DFT results

[r²SCAN] CaCo2Si2N (I4/mmm, No. 139), (100) surface plane, film 7.4 angstroms in thickness: density of states within about 0.2 eV of the Fermi level = 0.541 states/eV per atom
[PET-MAD-S 1.6 (machine-learned potential)] Ta7V6 (R-3m, No. 166), (10-11) surface plane, film 4.3 angstroms in thickness: surface energy = 2.87 J/m2
[PBEsol] Zr3MoN6 (Cmc21, No. 36): volume = 12.2 Å³/atom
[HISS] MgZn2Te3 (I-4m2, No. 119), (100) surface plane, film 6.5 angstroms in thickness: computed smallest direct gap = 3.036 eV